| formula | space group | case | method | remark | formation enthalpy [eV] |
|---|---|---|---|---|---|
| tetragonal ordered In₀.₄Ga₀.₆Sb | I-4m2, no. 119 | neutral missing gallium atom (v_Ga) (site 2 of 2), 30-atom cell, from the pure elements | PET-MAD-S 1.6+D3(BJ) (machine-learned potential) | - | 2.6 |
| tetragonal AlFeLa₂O₆ | I4/m, no. 87 | neutral missing iron atom (v_Fe), 40-atom cell, from the pure elements | OFR2 | not the ground state; doubtful: it includes the strain energy of another functional's geometry | 3.2 |
| tetragonal Ga₂Ba₃ | P4/mbm, no. 127 | neutral interstitial krypton (Krᵢ), 30-atom cell, Ba-rich | PET-OMat-S (machine-learned potential) | - | 0.1 |
| cubic In₅CaO₈ | F-43m, no. 216 | neutral missing calcium atom (v_Ca), 56-atom cell, from the pure elements | DFT-PBEsol | doubtful | 4.9 |